When the point defect Zr(Al) in RhAl (space group Pm3̄m, no. 221) (rich limits from the elemental reference phases or the onset of spontaneous vacancy formation, neglecting secondary compound phases) is calculated with optB86b-vdW on r²SCAN geometries (remark: not checked against measurements), the solution energy (Rh-rich, Zr from bulk Zr) is -1.11 eV and the solution energy (Al-rich, Zr from bulk Zr) is 0.62 eV.
When the decomposition of chemisorbed or physisorbed HfH(NH) to surface-bound Hf(NH) and H on Hf/N-terminated HfN(100) is calculated with optB88-vdW//rev-vdW-DF2 (remark: the same calculation in rev-vdW-DF2 missed its lab check), the activation barrier from the adsorbed reactant is 1.02 eV.
We ran G0W0@ωB97X-D3(BJ)//ωB97X-D3(BJ) on gaseous RuMe (name: methylruthenium) (remark: not checked against measurements) and found that its binding energy of occupied level 7 (counted from the highest, with levels of like energy grouped) is 13.2 eV and its binding energy of occupied level 8 (counted from the highest, with levels of like energy grouped) is 20.9 eV.
When the (Ta(Zr)–Ca(Zr)) defect complex in monoclinic ZrO₂ (charge 0, spin 1/2, about C1 symmetry, nucleus: O with 3 Zr at 2.04 to 2.18 Å, 2.8 Å from the atom with the most spin) is calculated with HSE06 (remark: this charge is never the stable one), the isotropic ¹⁷O hyperfine coupling a is -7.00 MHz, the axial ¹⁷O hyperfine coupling b (A∥ = a + 2b) is -7.26 MHz, the quadrupole coupling eQVzz/h of ¹⁷O is -1.05 MHz, the field-gradient asymmetry η is 0.48, the net spin on the atom (in its Voronoi cell) is 0.041 electrons and the net s spin on the atom (in its PAW sphere) is 0.001 electrons.